Within PBEsol + Landauer transport, magnesium at the Σ13 (431) symmetric tilt boundary about the [-111] axis in fcc copper (substitutional at Cu site, 3.07 solute atoms/nm²) (remark: the same calculation in r2SCAN missed its lab check on pure metals' clean boundaries; may not be converged) is found to have an excess specific resistance relative to the clean boundary of 0.001 fΩ m², an area-normalized resistance of 0.141 fΩ m², an average electron reflection coefficient of 14.1 % and a specific Landauer conductance (per unit area) of 0.9949 ×10¹⁵ S/m². Within PBEsol on r²SCAN geometries, an Y atom dissolved interstitially in amorphous Ta3N5 (in charge state +3, E_F = (E_VBM + E_CBM)/2, averaged over the most favourable site per cell) (remark: not checked against measurements; a learned potential made the glass) is found to have a formation energy in the Y-rich limit (bulk Y reference) of -6.14 eV and an E_sol vs. isolated Y atom of -10.75 eV. N on O's site next to a vacancy of O in monoclinic HfO2 (space group P21/c) (on the O site with 4 Hf neighbours at a mean 2.20 Å and the O site with 4 Hf neighbours at a mean 2.20 Å, net spin 1 μB at charge 0 and 0 μB at charge -1, in a metastable form at charge 0) was studied in DD-r²SCAN, where its acceptor ionization energy (−/0) equals 4.50 eV and its charge-state transition level (−/0) under the CBM equals 2.08 eV. S on C's site next to interstitial H in C (space group Fd-3m) (charge 0, Cs symmetry, local vibrational mode: the 2nd highest of 3, a bend or wag of H across its bond to S) was studied in PBEsol at r²SCAN's lattice, where its vibrational frequency in the harmonic approximation equals 1956 cm-1. An O atom (of a hydroxyl; neighbours Ga at 1.91 Å (which has 4 O), In at 2.29 Å (6 O), In at 2.33 Å (6 O); H at 0.991 Å; 0.99 Å from the defect) at interstitial H (charge +1; as a hydroxyl; nearest metals Ga at 2.4 Å, Ga at 2.5 Å, In at 2.5 Å, Ga at 2.6 Å and In at 2.8 Å) in amorphous oxide of In and Ga in the atomic ratio 1:2 (1 eV broadening applied, energy calibrant: measured ZnO peak) was studied in r²SCAN with half a core hole (remark: such values missed their lab check; a learned potential made the glass), where its O K-edge absorption threshold (taken at a cross-section of 0.25 Mb) equals 533.93 eV, its E_centroid (O K-edge XAS, 528–548 eV) equals 540.49 eV, its location of the 1st of 2 maxima in the O K-edge absorption cross-section equals 535.6 eV and its position of the 2nd of 2 oxygen K-edge absorption peaks equals 539.8 eV. indium impurity at the (11-22)[1-100] symmetric tilt boundary in hexagonal close-packed ruthenium (area per solute atom of 0.95 nm²) was studied in GGA-PBEsol (remark: the same calculation in r2SCAN missed its lab check), where its minimum segregation energy over all sites, relative to a substitutional site in bulk Ru (negative if bound) equals -0.62 eV. Within r²SCAN, a Ga-on-As antisite defect neighboring Zn substituting for Ga (Ga_As–Zn_Ga) in As1 Ga1 (charge -1, atom: As with 1 Zn at 2.39 Å and 3 Ga at 2.44 to 2.46 Å, 2.4 Å from the defect) is found to have a QTAIM atomic charge of As in the ground state of -0.69 e and a Δq_Bader(As) relative to the pristine bulk of -0.02 e. Within GGA-PBEsol, a substitutional Sc impurity (Sc_Fe) in bcc Fe (remark: the same calculation in RPBE missed its lab check) is found to have a diagonal component of the isotropic elastic dipole tensor, P_11 = P_22 = P_33 (positive for lattice expansion) of 9.3 eV. One CO2 molecule in GeSe2 (amorphous) (guest stationary in the most stable position of one cell, its centre 3.14 Å from the nearest atom of the empty glass, nearest guest–host pair C–Se at 3.28 Å) was studied in r²SCAN+rVV10 (remark: a learned potential made the glass), where its net Bader charge on the molecule equals -0.07 e, its bond length (maximum over the molecule's bonds) equals 1.172 Å, its maximum displacement magnitude among the glass matrix atoms equals 0.18 Å and its deformation energy of the glass equals 0.02 eV. Within LAK on r²SCAN geometries, the 12 In atoms in amorphous In-Ga-Zn oxide (In:Ga:Zn = 1:1:4) (defect-free, quenched sample 6) (remark: such values missed their lab check, which had only other elements; a learned potential made the glass) is found to have a mean abs(C_Q) of In-115 over all sites of 233 MHz, a mean absolute ¹¹⁵In C_Q of the 7 InO5 sites of 223 MHz and a mean absolute ¹¹⁵In C_Q of the 4 InO6 sites of 240 MHz. Within HSE06 on r²SCAN geometries, an O atom (bonded to 2 In and 1 Zn; 3.87 Å from the defect) at interstitial H (charge -1; as H on metal; nearest metals In at 1.8 Å, In at 2.0 Å, Zn at 2.9 Å, Zn at 3.1 Å and In at 3.4 Å) in amorphous oxide of In and Zn in the atomic ratio 2:1 (remark: such values missed their lab check; a learned potential made the glass; usually not the lowest form at this charge) is found to have a ¹⁷O NMR quadrupolar coupling parameter C_Q of 3.91 MHz. Within BEEF-vdW on rev-vdW-DF2 geometries, an ordered monolayer of the aminosilane C10H12F5NSi (O-H* + R-SiMe2(NMe2) → O-SiMe2R* + HNMe2, R = pentafluorophenyl) on hydroxylated α-Al2O3(0001) surface with 15.3 bridging OH groups per nm² (remark: not checked against measurements; a small difference, which magnifies errors; at one density or more, includes a rearrangement of the surface) is found to have an energy change per molecule added on taking the packing density from 2.56 to 3.41 per nm² (negative if energy is released) of 5.9 eV. the aqueous conversion of [Mn(H3SiO4)2(H2O)4] (octahedral, sextet, ligand bound by 2 O, protonated at O ×6) to [Mn(H3SiO4)2(H2O)3] (trigonal bipyramidal, sextet, ligand bound by 2 O, protonated at O ×6) (balanced by liquid water; ligand, in any protonation state: silicate) was studied in LC-ωPBE-D3(BJ)/SMD//B3LYP-D4 with no outer waters (remark: not checked against measurements), where its standard Gibbs energy change at 25 °C equals -4.3 kJ mol⁻¹. a parallel bilayer of MoSi2N4 in AbBcBbA AbBcBbA stacking (under a vertical pressure of 4 GPa, sites lettered from the bottom, anions in capitals) was studied in rev-vdW-DF2 (remark: not checked against measurements), where its energy (enthalpy) relative to AbBcBbA BcCaCcB stacking equals 136.41 meV per unit cell and its vdW gap d_vdW (atomic plane to atomic plane) equals 3.134 Å. Within r²SCAN with semicore states, a Ga atom (bonded to 5 O at 1.88 to 1.97 Å) in amorphous oxide of In and Ga in the atomic ratio 1:5 (pristine, quenched model 7) (remark: such values missed their lab check; a learned potential made the glass) is found to have a ⁷¹Ga C_Q of 21.5 MHz. an O vacancy plus added H and F near the interface between amorphous SiO2 and the amorphous InGaZnO4 beneath it (in the amorphous SiO2, 1.6 Å away from interface 1) was studied in r²SCAN (remark: one site in one model; one charge is only metastable; includes a wider rearrangement of the stack; the same calculation in HSE06 missed its lab check), where its E(+2/0) − E_V, with E_V of amorphous InGaZnO4 equals 2.61 eV. Within r²SCAN ΔSCF, P substituting for Si neighboring P substituting for Si (P_Si–P_Si) in O4 Si1 Zr1 (space group No. 141) (charge 0, atom: O with 1 P at 1.55 Å and 2 Zr at 2.21 to 2.37 Å, 1.5 Å from the defect) (remark: such values missed their lab check) is found to have an O 1s core-level shift (CLS) referenced to the ideal bulk crystal of 1.15 eV, an O 1s BE shift due to initial-state effects, relative to the perfect lattice of 0.97 eV and a final-state relaxation contribution to the O 1s BE shift from the perfect-lattice value of 0.18 eV. Within r²SCAN ΔSCF on r²SCAN+rVV10 geometries, a C atom (bonded to 3 H and C; 2.1 Å above the adsorbate-free surface's top heavy atom; one of 2 alike) of intact adsorbed GaEt3 on bare monoclinic ZrO2(-111) (coverage 0.75 per nm²) (remark: not checked against measurements) is found to have a carbon 1s core-electron binding energy shift (ΔCEBE) relative to the C site bonded to 3 H and one C in gaseous Ga(C2H5)3 of -1.15 eV, an initial-state part of the C 1s shift (relative to C bonded to 3 H and C in gaseous GaEt3) of 0.07 eV and a ΔE_FS(C 1s) relative to C bonded to 3 H and C in gaseous GaEt3 of -1.22 eV. Within harmonic transition-state theory on RPBE//rev-vdW-DF2, the reaction Hf(NH)Cl3* + H* → Hf(NH)Cl2* + HCl* on Hf/N-terminated HfN(100) (remark: freeing the products takes more than this barrier; the path's real top is probably higher; only an estimate, as no saddle converged; a reactant or product has no intact minimum) is found to have a common logarithm of the rate constant of the forward reaction in s⁻¹ per site, at 200 °C and unit coverages of -19.2, a common logarithm of the rate constant of the forward reaction in s⁻¹ per site, at 300 °C and unit coverages of -13.3 and a common logarithm of the rate constant of the forward reaction in s⁻¹ per site, at 400 °C and unit coverages of -9.2. Within optB86b-vdW on r²SCAN geometries, Pt on Al's site in Ni2Al3 (space group P-3m1) (the lowest of the inequivalent sites, rich limits set by the pure elements or spontaneous vacancies, ignoring other compounds) (remark: not checked against measurements) is found to have a solution energy of Pt under Ni-rich conditions, relative to bulk Pt of -0.53 eV and a solution energy of Pt under Al-rich conditions, relative to bulk Pt of 0.50 eV. The reaction In-O + H2 → In-H + H-O of one molecule with one In-O bond in amorphous In2O3 (at one 2.24 Å bond picked as typical, with the attacked In bonded to 6 O, and the leaving O to 4 In at angles of 97°, 99° and 111° to the bond) was studied in r²SCAN+rVV10 (remark: this method missed its lab check on reaction energies; a learned potential made the glass; other bonds change too; the search is unsure in glasses with a metal; reducing the cations instead may be far more favourable), where its ΔG_r (T = 25 °C, p_i = 1 bar for every gas) equals 1.38 eV, its ΔG_r (T = 400 °C, p_i = 1 bar for every gas) equals 1.87 eV and its ΔG_r (T = 900 °C, p_i = 1 bar for every gas) equals 2.52 eV. Vacancy-mediated migration of Pd in Mo1 Si2 (space group No. 139) (substituting for Si, as a complex with a vacant Si site) was studied in optB86b-vdW on r²SCAN geometries (remark: not checked against measurements; may not be converged with the cell's size), where its solute–vacancy binding energy (positive = attractive) equals 0.05 eV. An O atom (bonded to 4 Zn; 3.09 Å from the defect) at interstitial H (charge +1; as a hydroxyl; nearest metals Zn at 2.4 Å, Ga at 2.6 Å, Zn at 2.6 Å, Zn at 2.7 Å and In at 2.8 Å) in amorphous In-Ga-Zn oxide (In:Ga:Zn = 5:1:6) was studied in LAK on r²SCAN geometries (remark: such values missed their lab check; a learned potential made the glass), where its ¹⁷O NMR quadrupolar coupling parameter C_Q equals 0.80 MHz. A top Mg atom (originally bonded to 5 O) carrying 2 Cl and 2 NMe3 (the surface has 2 H on its O atoms) on clean MgO(100) surface (1.41 nm² surface cell) was studied in r²SCAN+rVV10 (remark: a state may be metastable), where its Bader partial charge on the magnesium atom equals 1.73 e, its total Bader charge on the ligands equals -1.83 e, its Δz(Mg), outward positive equals 2.40 Å, its shortest Mg–surface bond length equals 2.00 Å and its number of remaining Mg–surface bonds equals 1.